According to r2SCAN meta-GGA, BaSrMg2 (space group P4/mmm) has a unscreened plasma energy of free electrons of 3.68 eV, a least unscreened plasma energy over polarisations of 3.59 eV, a lowest plasmon of 7.73 eV, a plasmonic quality −ε1/ε2 at 633 nm of 0.23, a sunlight absorbed by an opaque piece of 38 % and a daylight through a 10 nm film of 37 %.
According to r2SCAN meta-GGA, La3Rh2Ga4 (space group C2/m) has a states at the Fermi level of 0.72 per eV per atom.